DFT results

Within SevenNet-0 (machine-learned potential), the point defect Cu_Pt in PtZn2 [Fm-3m] (1 in every 8 substituted) is found to have a substitution energy of 1.27 eV.
The point defect Cu_i[0] in TaMoS2Se2 [P-6m2] (periodic cell with 24 atoms) was studied in r2SCAN+D3(BJ)-ATM, where its N(E) within ~0.4 eV of EF equals 0.223 states/eV per atom.
The point defect Te_Sb in InAlSb2 [I-42d] (1 in every 16 substituted) was studied in GGA-PBEsol (remark: doubtful), where its substitution energy equals -0.01 eV.
Within GGA-PBE, a (0 1 0) slab of IrPtSi2 [P21/m] (5.3 Å thin film) is found to have a N(E) within ~0.2 eV of EF of 0.435 states/eV per atom.